Calculated properties

rutile tin dioxide (space group #136), N–vacancy defect pair (N_O–V_O), charge +1, atom: O with 3 Sn at 2.04 to 2.10 Å, 2.8 Å from the defect
functional: r2SCAN
ground-state q_Bader(O): -1.26 e
Δq_Bader(O) relative to the pristine bulk: 0.03 e

pseudomorphic W film on Ir(110)
functional: RPBE
remark: the same calculation in r2SCAN+rVV10 missed its lab check on wetting
ΔEf (ML 1) per atom vs. unstrained bulk metal, negative for wetting: -0.02 eV
layer 2 addition energy per atom, relative to the equilibrium bulk metal: 0.53 eV
layer 3 addition energy per atom, relative to the equilibrium bulk metal: 0.26 eV
energy per unit area to cover the bare substrate with one monolayer taken from the bulk metal: -0.03 J/m2
first-layer binding energy per atom with respect to isolated gas-phase atoms (positive if bound): 7.67 eV
energy per atom to bury the first monolayer beneath the top substrate layer: -0.75 eV

the gas-phase insertion MoCl5 + SiH2 → Mo(SiH2Cl)Cl4
functional: ωB97X-D3(BJ)
r(Mo–Cl) of the reacting bond in the first reactant: 2.28 Å
BO_Mayer(Mo–Cl) of the reacting bond in reactant 1: 1.13
Hirshfeld charge of Mo in the first reactant: 0.65 e

the gas-phase dissociation BH(OMe)⁻ → BH + OCH3⁻
functional: ωB97M-V//ωB97X-D3(BJ)
remark: not checked against measurements
dissociation energy D_0: 3.69 eV